{"formula": "Ag5 Sn1", "sg": "P-62m", "xc": "PET-OMat-S (machine-learned potential)", "V/N [Å³ per atom]": 19}
{"formula": "Li1 Na1 O4 Te1", "sg": "I-4", "case": "uniaxial strain ∥ [110]: +2.4%", "xc": "HSE06", "remark": "without LO-TO splitting", "highest Γ-point phonon frequency [cm^-1]": 817}
{"formula": "L12 Pt3Al", "case": "-1.6% equibiaxial strain in (110)", "xc": "r2SCAN+SOC", "V/N [Å³ per atom]": 14}
{"formula": "NbMo2W", "sg": "P4/mmm", "xc": "LDA", "V/N [Å³ per atom]": 16}